{"formula": "CaMg2Ag2", "sg": "I4/mmm", "xc": "r²SCAN", "mass density [g/cc]": 4.347, "mean NN distance [Å]": 2.868, "a-axis lattice constant [Å]": 4.303, "c-axis length [Å]": 12.56, "average Ag-site bond length (5 nearest neighbors) [Å]": 2.779}
{"formula": "Al2Ir", "sg": "Pmmm", "xc": "PBEsol", "mass density [g/cc]": 9.640, "mean NN distance [Å]": 2.611, "a-axis lattice constant [Å]": 2.908, "unit cell dimension b [Å]": 3.542, "c-axis length [Å]": 8.234, "average Ir-site bond length (12 nearest neighbors) [Å]": 2.718}
{"formula": "ScHfCu4", "sg": "P4/mmm", "xc": "r²SCAN", "mass density [g/cc]": 8.902, "mean NN distance [Å]": 2.654, "a-axis lattice constant [Å]": 3.279, "c-axis length [Å]": 8.286, "average Cu-site bond length (10 nearest neighbors) [Å]": 2.706}
{"formula": "B5N3AsP", "sg": "Amm2", "xc": "r²SCAN", "mass density [g/cc]": 3.218, "mean NN distance [Å]": 1.571, "a-axis lattice constant [Å]": 3.343, "unit cell dimension b [Å]": 2.695, "c-axis length [Å]": 23.14, "mean bond length at the P site for 4-fold coordination [Å]": 1.964}
{"formula": "ordered PdAl0.5Ga0.5Te4", "sg": "P-1", "xc": "PBEsol", "mass density [g/cc]": 7.384, "mean NN distance [Å]": 2.707, "a-axis lattice constant [Å]": 6.629, "unit cell dimension b [Å]": 6.674, "c-axis length [Å]": 8.055, "mean bond length at the Al site for 6-fold coordination [Å]": 2.770}
{"formula": "Sr2LaSi6", "sg": "P6/mmm", "xc": "PBEsol", "mass density [g/cc]": 4.111, "mean NN distance [Å]": 2.661, "a-axis lattice constant [Å]": 7.154, "c-axis length [Å]": 4.399, "average Sr-site bond length (12 nearest neighbors) [Å]": 3.250}
{"formula": "Na2LiN9", "sg": "C2/m", "xc": "r²SCAN", "mass density [g/cc]": 1.921, "mean NN distance [Å]": 1.474, "a-axis lattice constant [Å]": 5.966, "unit cell dimension b [Å]": 10.61, "c-axis length [Å]": 5.081, "∠(a, c) of the conventional cell [deg]": 105.8}
{"formula": "CdSnS3", "sg": "Pnma", "xc": "r²SCAN", "mass density [g/cc]": 5.026, "mean NN distance [Å]": 2.539, "a-axis lattice constant [Å]": 6.623, "unit cell dimension b [Å]": 9.774, "c-axis length [Å]": 6.682, "average Cd-site bond length (6 nearest neighbors) [Å]": 2.862}